DFT results

When YPtSn in P-62m is calculated with DFT-PBEsol, the incompressibility is 122 GPa.

When ScCuSnS3 in Cmc21 is calculated with MACE-MPA-0 (machine-learned potential), the incompressibility is 34 GPa.

We ran SevenNet-0 (machine-learned potential) on In4BiSb3O8 in R-3m and found that its incompressibility is 104 GPa.

When CsI2 in C2/m is calculated with CAM-B3LYP, the incompressibility is 6 GPa.

When WMoIrAg in Pmma is calculated with DFT-PBEsol, the incompressibility is 277 GPa.

We ran MACE-MPA-0 (machine-learned potential) on Cs3TaO4 in I-42m and found that its incompressibility is 25 GPa.

When Sc3RhAl3Si2 in P-62m is calculated with DFT-PBEsol, the incompressibility is 118 GPa.

We ran HSE12 on Mg6NiO8 in Fm-3m and found that its incompressibility is 160 GPa.